First-principles data

PtPdSe4 (C2/m) | r2SCAN+D3(BJ) | lowest zone-center optical phonon frequency (negative if imaginary) 89.67 cm^-1
BeAg2PbTe4 (I-42m) | v2-sregTM | calculated band gap 0.0 eV
NiCoO2 (R-3m) | MACE-MPA-0 (machine-learned potential) | lowest zone-center optical phonon frequency (negative if imaginary) 137.4 cm^-1
Ag2Al (P21/m) | HISS | DOS within ~0.2 eV of EF 0.190 states/eV per atom
AlSiCN (P3m1), under biaxial strain of +3% in the (11-20) plane | vdW-DF3-opt1 | calculated direct band gap 3.403 eV
InAl2NAs2 (Cm) | PBEsol | DOS within ~0.2 eV of EF 0.087 states/eV per atom | GH 40.26 GPa | VRH Young's modulus 104.5 GPa | Poisson's ratio (Voigt–Reuss–Hill average) 0.298 | calculated Vickers hardness (empirical relation) 6.079 GPa | polycrystalline P-wave velocity 5.404 km s⁻¹
HfFe4Pd (F-43m) | MACE-MPA-0 (machine-learned potential) | compression modulus 192 GPa
RbBeSb (P-6m2) | AM05 | directional harmonic mean hole mass ⟨1/mh*⟩⁻¹ 0.304 m_e | GH 22.26 GPa | VRH Young's modulus 53.74 GPa | c11 88.62 GPa | c12 22.75 GPa
ordered CdAs1.25P0.75 (P2) | PBEsol | heat of formation 0.0 eV per atom
orthorhombic copper germanium selenide, under biaxial strain of +1% in the (010) plane | HSE06 | strain energy 1.631 meV/atom | mean biaxial stress (tension positive) 1.178 GPa
Cd4SnSiO8 (I-4), fixed Zn4SnSiO8 cell | HSE06 | calculated direct band gap 2.369 eV
CuZn2GaTe4 (I-42m), under biaxial strain of +1.6% in the (100) plane | HSE06 | calculated direct band gap 1.555 eV | strain energy 3.061 meV/atom | mean biaxial stress (tension positive) 1.059 GPa